Q: What does DFT (PBEsol) give for TiNbO4 (Pmn21) (+2.4% biaxial strain in the (100) plane)?
A: The longest O–neighbour distance in the first coordination sphere is 2.088 angstrom and the strain component in the direction normal to (100) is -1.638 %.

Task: estimate the MACE-MPA-0 (machine-learned potential) result for SrCaRu2O6 (I-42m) (remark: without LO-TO splitting).
Answer: highest Γ-point phonon frequency 620 cm-1

Task: estimate the PBE+U result for triclinic FeNiMn₄O₈ (P1).
Answer: formation energy per atom -1.81 eV/atom

Q: What does PET-OMat-S (machine-learned potential) give for shandite-type Co₃InSnS₂?
A: The cell volume per atom is 15.7 A^3/atom.